vdW-DF-cx run on tetragonal SnZrO4 (P-4m2, No. 115) finished: theoretical direct band gap = 1.629 eV